LaNi4Zn2 (space group I4/mmm, no. 139)
functional: MACE-MPA-0 (machine-learned potential)
min. optical phonon freq. at Γ (imag. as negative): 68.71 cm^-1

Au3AgIn5 (space group I-4m2)
functional: DFT (PBEsol)
min. optical phonon freq. at Γ (imag. as negative): 29.47 cm^-1

Fr5Br4I (space group Immm, no. 71)
functional: DFT (PBEsol)
min. optical phonon freq. at Γ (imag. as negative): 17.83 cm^-1

YScAu2Ga2 (space group P-3m1, no. 164)
functional: DFT (PBEsol)
min. optical phonon freq. at Γ (imag. as negative): 37.29 cm^-1

Sc3MnAl3Si2 (space group P-62m, no. 189)
functional: SevenNet-0 (machine-learned potential)
remark: not the ground state
min. optical phonon freq. at Γ (imag. as negative): 101.3 cm^-1

Tl4ZrTe4 (space group C2/m)
functional: DFT (PBEsol)
min. optical phonon freq. at Γ (imag. as negative): 24.29 cm^-1

Ca4AuZn (space group P4/mmm, no. 123)
functional: DFT (PBEsol)
min. optical phonon freq. at Γ (imag. as negative): 41.83 cm^-1

Ta5VMo4 (space group P4/mmm, no. 123)
functional: SevenNet-0 (machine-learned potential)
min. optical phonon freq. at Γ (imag. as negative): 37.34 cm^-1

RbSrCl3 (space group Pnma, no. 62)
functional: PET-OMat-S (machine-learned potential)
min. optical phonon freq. at Γ (imag. as negative): 24.83 cm^-1

Hf6GeAs2 (space group P-62m, no. 189)
functional: PET-OMat-S (machine-learned potential)
min. optical phonon freq. at Γ (imag. as negative): 73.87 cm^-1

BeCdHgS3 (space group P3m1, no. 156)
functional: DFT (PBEsol)
min. optical phonon freq. at Γ (imag. as negative): 28.46 cm^-1

Co4AgSe8 (space group F-43m, no. 216)
functional: DFT (PBEsol)
min. optical phonon freq. at Γ (imag. as negative): 81.31 cm^-1